GaAlSb2 [R3m]
functional: B3PW91
remark: doubtful: it includes the strain energy of another functional's geometry
ΔE (vs. P-4m2 phase): -3.51 meV atom⁻¹

MgHgS2 [P3m1, No. 156]
functional: WC
remark: doubtful: it includes the strain energy of another functional's geometry
ΔE (vs. P-4m2 phase): 1.63 meV atom⁻¹

GaAlN2 [I-42d]
functional: PET-OMat-S (machine-learned potential)
ΔE (vs. P-4m2 phase): -3.72 meV atom⁻¹

BeZnTe2 [I-42d, No. 122]
functional: HSE06 hybrid DFT
remark: doubtful: it includes the strain energy of another functional's geometry
ΔE (vs. P-4m2 phase): -14.49 meV atom⁻¹

chalcopyrite InGaP2
functional: MS2
remark: doubtful: it includes the strain energy of another functional's geometry
ΔE (vs. P-4m2 phase): -14.35 meV atom⁻¹

CuPt-ordered GaAlAs2
functional: GGA-PBEsol
ΔE (vs. P-4m2 phase): -1.29 meV atom⁻¹

MgCdS2 [R3m, No. 160]
functional: r2SCAN meta-GGA
ΔE (vs. P-4m2 phase): 3.63 meV atom⁻¹

AgAlSe2 [P4_2/m, No. 84]
functional: r2SCAN meta-GGA
ΔE (vs. P-4m2 phase): 31.95 meV atom⁻¹